Simulation summary

[PW91] Fe (iron), film with its surfaces parallel to the (111) planes, ~8 Å thick: net magnetic moment μ = 2.4 Bohr magnetons per atom
[LDA] FeCo, film with its surfaces parallel to the (110) planes, thickness ≈ 12 Å, Ti substituted for the outermost Fe: net magnetic moment μ = 1.4 Bohr magnetons per atom
[RPBE] rhombohedral In₃TiO₆ (space group R3, no. 146): net magnetic moment μ = 0.0 Bohr magnetons per atom
[r2SCAN] α-titanium tribromide: net magnetic moment μ = 0.2 Bohr magnetons per atom